Simulation summary

Formula; Case; Functional; Remark; Shortest edge length of the pseudo-cubic unit cell [Å]; Intermediate pseudocubic lattice constant [Å]; Largest of the three pseudocubic cell lengths [Å]
non-polar orthorhombic (Pbcn) Hf0.5Zr0.5O2 with Sn on 6.25% of the cation sites and uncompensated vacancies on 1.56% of the O sites; stress-free, one quasi-random Hf15Zr15Sn2O63 cell; DFT-PBEsol; not checked against measurements; 4.946; 5.195; 5.682